low-density amorphous InGaZnO4 (5.53 g/cm³), In atom (bonded to 6 O at 2.11 to 2.24 Å), no defects, quench #8 by r²SCAN with semicore states (remark: such values missed their lab check, which had only other elements; a learned potential made the glass) -> quadrupole coupling C_Q of ¹¹⁵In 160 MHz